Computed values

TiAl4 (I4/m, tetragonal) by HSE06 => formation enthalpy -0.23 eV atom⁻¹
BaZnAl3 (I-4m2, tetragonal) by PET-MAD-S 1.6 (machine-learned potential) => elastic stiffness coefficient c44 38.46 GPa, VRH Poisson's ratio 0.230, polycrystalline longitudinal sound velocity 4.831 km s⁻¹, transverse elastic wave velocity in the polycrystal 2.860 km s⁻¹, Debye temperature derived from elastic moduli 331.1 K
ZnHg4SSeTe3 (Cm, monoclinic) by MACE-MPA-0 (machine-learned potential) => arithmetic mean of the Voigt and Reuss shear moduli 13.67 GPa, E_VRH 36.40 GPa, VRH Poisson's ratio 0.331, polycrystalline longitudinal sound velocity 2.763 km s⁻¹, transverse elastic wave velocity in the polycrystal 1.389 km s⁻¹, Debye temperature derived from elastic moduli 146.2 K
MgYNO (P4/mmm) by TM => electron effective mass m* 0.27 m_e
Ni4SnSiO8 (F-43m) by PBEsol => total magnetic moment per atom 0.57 μB/atom
KAgPbF6 (P312, trigonal) by BEEF-vdW => calculated energy gap 1.14 eV
CaIr2SiPb (I4mm, tetragonal) by HSE06 => volume 19.7 A^3/atom
InGa3AsBi3 (R3m), on the lattice of InGa3AsSb3 by r²SCAN+SOC => density of electronic states g(E) within roughly 0.2 eV on either side of the Fermi level 0.073 states/eV per atom
Cd6TiO8 (Fm-3m, cubic) by r2SCAN => ρ_calc 7.018 g cm⁻³, mean nearest-neighbour distance 2.171 angstrom, unit-cell edge length a 9.302 angstrom, ⟨dNN⟩ (Cd site, 6-fold coordination) 2.341 angstrom
AgCu (Pmma, orthorhombic) by PBEsol+D3(BJ) => density of electronic states g(E) within roughly 0.2 eV on either side of the Fermi level 0.320 states/eV per atom, average Fermi velocity 9.960 10⁵ m/s
TiTa2Pt (Ama2, orthorhombic) by HISS => volume 16.6 A^3/atom
SrRhGe3 (I4mm, tetragonal), at 10 GPa by r2SCAN => volume strain εV -8.761 %
AuIn3As2Te2 (P-4m2) by r²SCAN+SOC => calculated energy gap 0.00 eV
Cs2SnBrI3 (Immm, orthorhombic) by r2SCAN (remark: without LO-TO splitting) => highest Γ-point phonon frequency 88 1/cm
ZrSn2S5Se (P3m1, trigonal) by MACE-MPA-0+D3(BJ) (machine-learned potential) => volume 22.4 A^3/atom
CaCoF6 (R-3m) by r2SCAN => lowest zone-center optical phonon frequency (negative if imaginary) -56.00 1/cm